LaVO4 (P21/c), at 300 K by r2SCAN -> median heat-carrier MFP 11 nm, median vg of heat-carrying phonons 2.2 km/s, median phonon scattering time for heat-carrying modes 4.3 ps
orthorhombic chromium(III) vanadate (Cmcm), temp. 300 K by r2SCAN+U -> median heat-carrier MFP 77 nm, median vg of heat-carrying phonons 3.7 km/s, median phonon scattering time for heat-carrying modes 18 ps